First-principles data

With r²SCAN+rVV10, we obtain for Cu3AlP2 (space group Pmm2) a net spin moment of 0.0 μB/atom.
Calculations on Ca2NiMoO6 (space group P21/c) with r²SCAN+U yield a volume of 11 Å3/atom.
With r2SCAN, we obtain for the (321) face of W4Tc (space group I4/m) a WF of 4.3 eV.
With r²SCAN+rVV10, we obtain for NbCuAu3As3 (space group C2/m) a volume of 17 Å3/atom.
Calculations on Y2ReFe3 (space group R-3m) with r2SCAN yield a ΔEf of 0.0 eV per atom.
With r2SCAN, we obtain for LiInSnP2S (space group Pca21) a mass density of 3.82 g/cm3, a ΔE vs. competing phases of 42 meV/atom and an E_coh per atom of 3.39 eV per atom.
With r2SCAN, we obtain for VCo3Zn2 (space group P-3m1) a mass density of 8.51 g/cm3, a ΔE vs. competing phases of 70 meV/atom, an E_coh per atom of 3.69 eV per atom and a DOS at EF of 0.43 per eV per atom.
With r2SCAN, we obtain for the (0001) face of Th2HfO6 (space group P-3m1) an ionisation energy of 5.8 eV.
With r2SCAN, we obtain for ScInN (space group P42/m) a ΔEf of -0.9 eV per atom.
With r2SCAN, we obtain for ReFe (space group P4/nmm) a ΔEf of 0.1 eV per atom.
Calculations on perovskite-type RbNbO3 (space group Amm2) with r2SCAN yield a K0 of 94 GPa.
Calculations on LaCo2AlO5 (space group P3c1) with r²SCAN+U yield a volume of 11 Å3/atom.